CdB2O4 (Cccm), +0.8% uniaxial strain along [100] by PBEsol -> strain energy per atom 0.831 meV/atom, uniaxial normal stress (compression negative) 3.560 GPa
Ca2ZnSn (P4/mmm) by LDA -> D(E) averaged from about 0.2 eV below to about 0.2 eV above EF 0.347 states/eV per atom, Fermi velocity averaged over the Fermi surface 7.363 10⁵ m/s
PbSnSSe (R3m), [1-100] axis strained uniaxially by +0.8% by r2SCAN+rVV10 -> V/N 26.6 Å³/atom
YAuGe (P63mc) by r2SCAN -> D(E) averaged from about 0.2 eV below to about 0.2 eV above EF 0.342 states/eV per atom
NbNi3 (Pm-3m) by LDA -> D(E) averaged from about 0.2 eV below to about 0.2 eV above EF 1.961 states/eV per atom, Fermi velocity averaged over the Fermi surface 1.592 10⁵ m/s, maximum local spin moment 0.000 Bohr magnetons
AlInGa2O6 (Cm) by rVV10 -> Hill shear modulus 46.84 GPa, E_VRH 117.6 GPa, Γ-point frequency of the computational cell's topmost phonon branch 700.4 cm-1, alloy formation enthalpy from the Cmc21 parent compounds InGaO3 and AlGaO3 27.99 meV/atom, Voigt-Reuss-Hill Poisson ratio ν_VRH 0.255
rhombohedral KNbO3 (R3m), +2% biaxial strain in the (11-20) plane by r2SCAN -> total (electronic + ionic) dielectric constant 25.5 [measured: unstrained KNbO3 (Amm2): static permittivity 1000 (component associated with r42)]
Mg3PBr3 (Pm-3m) by PBEsol -> bulk modulus B0 50 GPa
Ga2S5 (I4/m) by HLE17 (remark: doubtful) -> directionally averaged hole effective mass (harmonic mean) 1.132 m_e
YAuSi (P-62m) by PBEsol -> ρ 9.150 g/cm^3, mean nearest-neighbour distance 2.704 Å, cell parameter a 6.910 Å, c 4.133 Å, avg. NN distance at the Au site (12 neighbors) 2.998 Å
HfTaZn2 (P4/mmm) by r2SCAN -> theoretical electronic band gap 0.00 eV
PtFe2Ni (R-3m) by MACE-MPA-0 (machine-learned potential) -> lowest optical phonon frequency at Γ (imaginary shown as negative) 64.12 cm-1
Ta3Ru2In3 (P-62m) by PBEsol+DMFT -> largest long-lived d-shell local moment in the paramagnetic state 0.000 Bohr magnetons, maximum short-time (τ = 0) d-shell moment 1.498 Bohr magnetons, effective mass enhancement 1.044
SiO2 (C2221), +4.5% axial strain along [001] at fixed cross-section by r2SCAN (remark: doubtful: the cell's symmetry or starting geometry may have kept it from a lower structure) -> lowest optical phonon frequency at Γ (imaginary shown as negative) 19.74 cm-1, average high-frequency dielectric constant 2.104 [measured: unstrained SiO2 (amorphous): electronic permittivity 2.25]
HfZr2Cu (P4/mmm), +1.6% biaxial strain in the (001) plane by rMS-RPBEl -> V/N 20.2 Å³/atom
TiNbF6 (Fm-3m) by PBEsol -> Hill shear modulus 33.52 GPa, E_VRH 91.01 GPa, elastic stiffness constant C11 246.8 GPa, elastic stiffness constant C12 36.28 GPa, elastic stiffness constant C44 11.58 GPa, maximum local spin moment 1.085 Bohr magnetons
VRh2Pt (P4/mmm) by HSE06 -> theoretical electronic band gap 0.00 eV
Zn4SSe3 (Cm), -1.5% biaxial strain in the (001) plane, other dimensions held by HSE06 -> theoretical electronic band gap 2.67 eV
Ti3Mo2Zn (Cmmm) by MACE-MPA-0 (machine-learned potential) -> heat of formation -0.17 eV per atom
Li2SiSeS2 (Cc) by r2SCAN (remark: doubtful) -> directionally averaged hole effective mass (harmonic mean) 1.482 m_e
chalcopyrite ZnSiP2 (I-42d), -2% uniaxial strain along [110] by AM05 -> V/N 18.6 Å³/atom
Hf2PbAs3 (P-4m2) by HSE06 -> theoretical electronic band gap 0.00 eV
FrCs3At4 (Im-3m) by r2SCAN -> average high-frequency dielectric constant 3.420, mean long-wavelength refractive index 1.849, refractive index difference ne − no 0.000
In4GeS3 (I4/mmm), [100] axis strained uniaxially by +2% by PET-OMat-S (machine-learned potential) (remark: without LO-TO splitting) -> highest-frequency Γ mode without LO–TO splitting 200 cm-1